Simulation summary

At the PET-MAD-S 1.6 (machine-learned potential) level, the (001) facet of SrZn (Pnma) (12.4 Å slab) shows a surface energy of 0.55 J/m². At the AM05 level, LiNb₃O₈ (P2₁/c) (remark: doubtful: it includes the strain energy of another functional's geometry) shows a formation energy of -2.59 eV per atom. At the r²SCAN level, the (001) facet of HfPtGe (Pnma) (15.3 Å slab) shows a surface energy of 2.14 J/m². At the LDA level, a neutral aluminum vacancy (site 1 of 7) in Co₃Ni₄Al₇ (Pm) (28-atom host supercell) shows a density of states within about 0.4 eV of the Fermi level of 0.539 states/eV per atom. According to BLYP, a silver substitutional on palladium in Pd₃AuSn₂Sb₆ (R3̄) (1 out of 6) (remark: doubtful: it includes the strain energy of another functional's geometry) has a substitution energy of 1.20 eV. According to LDA, a 2D sheet of SnGe₂Te₃ (P3m1) (1L nanosheet) has a cleavage energy of 0.93 J/m². According to HSE, HfCu₂Al (P6₃/mmc) (remark: doubtful: it includes the strain energy of another functional's geometry) has a formation energy of -0.32 eV per atom. According to GGA-PBEsol, a neutral Cl-on-Zr antisite in a sheet of ZrCl (36-atom cell) has a density of states within about 0.4 eV of the Fermi level of 0.496 states/eV per atom. According to WC, LaB₄C₄ (P6̄m2) has a calculated band gap of 0.00 eV. According to GGA-PBEsol, a neutral magnesium vacancy in Ca₄MgSn₃ (C2/c) (32-atom host supercell) has a mean outward shift of the defect site's first shell of neighbours of -0.039 Å and a largest shift of a host atom of 0.196 Å. According to r²SCAN, AgCu2Al (P4mm) has a density of states within about 0.4 eV of the Fermi level of 0.254 states/eV per atom. At the HSE level, a tin substitutional on aluminum in CuAlSSe (I2₁2₁2₁) (1 out of 8) (remark: doubtful: it includes the strain energy of another functional's geometry) shows a substitution energy of 2.96 eV. At the HSE level, MgZn₂O₃ (Cc) shows a lattice constant a of 5.590 Å, a lattice constant b of 9.675 Å, a lattice constant c of 5.600 Å, a density of 4.727 g/cm³, a mean distance to the nearest neighbour of 1.970 Å and a β of the conventional cell of 109.6 °. According to r²SCAN, CaIrIn₄ (Pmma) has a volume of 23.3 Å³ per atom. At the GGA-PBEsol level, an indium substitutional on strontium (10-fold site) in palmierite-type Sr₃V₂O₈ (with 8.33% indium) shows a net spin moment of the cell of 1 μB and a largest spin moment on one atom of 0.243 μB. According to OFR2, La₂MnPt₃As₄ (P4̄m2) (remark: not the ground state) has a density of states within about 0.4 eV of the Fermi level of 0.443 states/eV per atom, a spin polarisation near the Fermi level of -27.26 % and a largest spin moment on one atom of 3.605 μB. At the r²SCAN level, a neutral yttrium vacancy in YScIn₂N₄ (I4/mmm) (32-atom host supercell) shows a calculated gap between filled and empty levels of 0.000 eV. At the HISS level, a neutral scandium vacancy (site 2 of 2) in Sc₄SnC₂Se (P6̄m2) (32-atom host supercell) (remark: doubtful: the average over energy may be far from the value at the Fermi level itself, and can even change the other way) shows a density of states within about 0.4 eV of the Fermi level of 0.173 states/eV per atom. At the r²SCAN level, the (101) surface of BaNiSi (P4/nmm) (11.1 Å film) shows a work function of 3.13 eV. At the r²SCAN level, a neutral Ge vacancy (9-fold site) in Ca3Pt2Ge3 (P21/m) (32-atom cell) shows a density of states within about 0.4 eV of the Fermi level of 0.470 states/eV per atom. At the rVV10 level, a 2D sheet of PtVMoSe₆ (Cm) (N = 2 layers) shows a density of states within about 0.2 eV of the Fermi level of 0.468 states/eV per atom. At the SOGGA11-X level, Mg₃Al₂Si₃O₁₂ (Ia3̄d) shows a calculated widest gap near the Fermi level of 9.427 eV and a calculated gap between filled and empty levels of 9.427 eV. In experiments on Mg3Al2Si3O12 (Ia-3d), the band gap is 8.7 eV (pyrope, 300 K, normal-incidence specular reflectance). According to r²SCAN, a neutral zinc vacancy (next to 7 Ca, 1 Sr and 6 Zn) in SrCa₅Zn₆ (C2/m) (36-atom host supercell) has a mean outward shift of the defect site's first shell of neighbours of 0.035 Å and a largest shift of a host atom of 0.091 Å. At the GGA-PBEsol level, the (001) surface of Cs2MoO2S2 (C2/c) (13.1 Å film) shows an ionization potential of 5.60 eV.